V₅Mo₃ [P4/mmm, no. 123] by r2SCAN => theoretical energy band gap 0.00 eV
RbSiTe₃ [P1̄, no. 2] by r2SCAN+rVV10 => occupied Te 5p band center relative to the valence band maximum -2.08 eV
Ni2Rh4Sn2B [I4/mmm] by r2SCAN => L* (CIELAB colour) 83, a* value -2, b* 7, CIELAB chroma C* 7
SrPdAuSn₂ [P4/nmm, no. 129] by r2SCAN => Vzz(Sr) 1.04 ×10²¹ V/m², η of the EFG at Sr 0.00, modulus of the strontium nuclear quadrupole coupling e²Qq/h 7.69 MHz, highest NQR transition frequency for Sr 1.28 MHz, Vzz(Pd) -0.73 ×10²¹ V/m², η of the EFG at Pd 0.00